DFT results

compound  space group  system  functional  volume [Å³/atom]
tetragonal In2GaFe5  No. 123  -  r²SCAN  14.5
trigonal ZnCdSe2  No. 156  -  GGA-PBEsol  25.2
monoclinic Ge2PtSe2Te2  No. 12  -  vdW-DF-cx  25.2
BaSrZr2O6  Imm2  -2% uniaxial strain along [100]  r²SCAN  14.3